First-principles data

[HSE] interstitial O near the interface of SiO2 on Si(111), 5.6 Å into the amorphous SiO2 from interface 2, bonded to 2 Si at charge 0, bonded to 2 Si at charge -2 (remark: one site in one model; one charge is only metastable; the defect moves or rebonds away from this site; its depth differs with its charge; this method missed its lab check): transition level above valence band of Si (-1/-2) = -0.14 eV, transition level below conduction band of Si (-1/-2) = 1.26 eV, transition level above valence band of amorphous SiO2 (-1/-2) = 3.42 eV, transition level below conduction band of amorphous SiO2 (-1/-2) = 4.05 eV
[r²SCAN] vacancy on the Si site near the interface of the HfO2/SiO2 layers on Si(110), 2.7 Å into the Si from interface 4, the lower (110) face of Si against SiO2, at a site bonded to 4 Si (remark: one site in one model; a nearby site is lower; a lower state of another sort isn't counted; the same calculation in HSE06 missed its lab check): transition level above valence band of Si (0/-1) = 0.47 eV